trigonal PbPaWO$_6$ (space group P-31c); r2SCAN; mean atomic volume 15.7 Å³ per atom
tetragonal ScMg$_2$Rh (space group P4mm); r2SCAN; nearest-neighbour Sc–Rh distance 2.70 Å; nearest-neighbour Mg–Rh distance 2.75 Å; d$_{NN}$(Mg–Mg) 3.13 Å
monoclinic Li$_4$PuO$_4$ (space group C2/m); HSE06; calculated E$_g$^dir 3.66 eV
rhombohedral Sr$_2$La$_3$Co$_4$FeO$_{15}$ (space group R3m); r²SCAN+U; on-site magnetic moment m_Fe 3.60 μ_B
tetragonal Nb$_4$VMo$_5$ (space group P4/mmm); r2SCAN; 4d-projected electron count per Nb site in the occupied bands 4.2; centroid of the occupied Nb 4d PDOS (E$_F$ = 0) -2.15 eV; 3d-projected electron count per V site in the occupied bands 3.8; centroid of the occupied V 3d PDOS (E$_F$ = 0) -1.50 eV; 4d-projected electron count per Mo site in the occupied bands 5.3; centroid of the occupied Mo 4d PDOS (E$_F$ = 0) -2.03 eV
orthorhombic CaAlPO (space group Pmc2$_1$); r2SCAN; 3p-projected electron count per Al site in the occupied bands 1.3; centroid of the occupied Al 3p PDOS (E$_{VBM}$ = 0) -5.05 eV; 3p-projected electron count per P site in the occupied bands 4.5; centroid of the occupied P 3p PDOS (E$_{VBM}$ = 0) -1.46 eV; 2p-projected electron count per O site in the occupied bands 5.3; centroid of the occupied O 2p PDOS (E$_{VBM}$ = 0) -4.82 eV
cubic SrCu$_3$Zr$_4$O$_{12}$ (space group Im-3); r²SCAN+U; nearest-neighbour Cu–O distance 1.99 Å; nearest-neighbour Zr–O distance 2.10 Å; nearest-neighbour Sr–O distance 2.75 Å
cubic V$_6$CoRh (space group Pm-3); r2SCAN (remark: metallic, and in good metals electrons carry most of the heat); Wiedemann–Franz estimate of κ$_e$ at T = 300 K 30 W/(m·K); Pugh's ratio B/G 1.94; P-wave velocity V$_P$ 7.05 km/s; shear wave velocity 3.90 km/s; average sound velocity 4.34 km/s; θ$_D$ 552 K; minimum lattice thermal conductivity 1.5 W/(m·K)
monoclinic Ca$_2$ZnSn$_2$ (space group C2/m); r2SCAN; real part of the dielectric function at 633 nm 11; optical dielectric constant (imaginary part, 633 nm) 27
MgNi2In (space group P63/mmc); r2SCAN; unscreened Drude plasma energy 5.60 eV; lowest unscreened intraband plasma energy over electric-field directions 5.18 eV; lowest plasmon energy ħω_pl 13.14 eV; Q$_{LSP}$ (−ε′/ε″) at 633 nm 0.41; solar absorptance α$_s$ (opaque) 39 %; visible light transmittance of a 10 nm film 39 %
cubic LaScAgZn (space group F-43m); r2SCAN; wavelength of the dip in reflectivity 510 nm; reflectivity at the dip wavelength 33 %
VCr3Mn2 (space group Cm); r2SCAN; single-crystal elastic constant C46 2.0 GPa
monoclinic CaCuScTe$_3$ (space group C2/m); r²SCAN+rVV10; EFG tensor eigenvalue V$_{zz}$ for Ca -1.62 ×10²¹ V/m²; (V$_{xx}$ − V$_{yy}$)/V$_{zz}$ at the Ca site 0.33; absolute value of the nuclear quadrupole coupling constant of calcium 1.60 MHz; highest Ca NQR frequency 0.338 MHz; EFG tensor eigenvalue V$_{zz}$ for Cu 1.19 ×10²¹ V/m²; (V$_{xx}$ − V$_{yy}$)/V$_{zz}$ at the Cu site 0.50
Yb2Cd(BO3)2 (space group C2/m); r2SCAN; net spin moment 0.00 μ_B/atom
monoclinic Mg$_2$NbPd$_8$ (space group C2/m); r2SCAN; unscreened Drude plasma energy 3.10 eV; lowest unscreened intraband plasma energy over electric-field directions 2.69 eV; lowest plasmon energy ħω_pl 8.71 eV; Q$_{LSP}$ (−ε′/ε″) at 633 nm 0.01; solar absorptance α$_s$ (opaque) 37 %; visible light transmittance of a 10 nm film 13 %
hexagonal Zr$_4$AgC$_3$ (space group P6$_3$/mmc); r2SCAN; N_4d(E$_F$) of Zr in states/(eV·Zr atom) 0.55; N_4d(E$_F$) of Ag in states/(eV·Ag atom) 0.062; N_2p(E$_F$) of C in states/(eV·C atom) 0.075